## Li3Rh [#164]
r²SCAN+D4, from the Fermi surface results
mean plasma frequency: 4.84 eV